Computed values

When Pt2CuAl3 (space group P-3m1) is calculated with DFT-PBEsol, the DOS within ~0.2 eV of EF is 0.215 states/eV per atom, the G_Hill is 46.49 GPa, the Hill Young's modulus EH is 128.1 GPa, the stiffness matrix element C11 is 273.3 GPa, the stiffness matrix element C12 is 141.5 GPa and the stiffness matrix element C13 is 111.3 GPa. We ran TM on LaIrZn (space group P-6m2) and found that its DOS within ~0.2 eV of EF is 0.482 states/eV per atom and its average electron speed at the Fermi level is 4.192 10⁵ m/s.